At the rev-vdW-DF2 level, RhCl(CO)2 adsorbed on Rh(111) precovered with 6.0 O per nm² (1.01 nm² cell) shows a shortest bond from adsorbate Rh to surface Rh of 2.76 Å, a shortest bond from adsorbate Cl to surface Rh of 2.38 Å, a longest Rh-C bond length within the adsorbate of 1.86 Å, a C-O bond length within the adsorbate of 1.15 Å and a Rh-Cl bond length within the adsorbate of 2.37 Å.